According to PBEsol on r²SCAN geometries, Be_Zr in a-Ru50Zr50 (unweighted average over sites) (remark: the same calculation in r2SCAN missed its lab check; a learned potential made the glass; only 1 site gave a value; sites were chosen for an easy hop of the host's atom) has a relative activation energy for vacancy hopping vs Zr (barrier difference less binding) of 0.02 eV.
At the RPBE on r²SCAN geometries level, Ge on Zr's site in amorphous ZrB2 (mean over sites) (remark: not checked against measurements; a learned potential made the glass; some hops end in hardly any well; some hops differ from the host atom's; only 2 sites gave a value; sites were chosen for an easy hop of the host's atom) shows a relative activation energy for vacancy hopping vs Zr (barrier difference less binding) of -0.88 eV.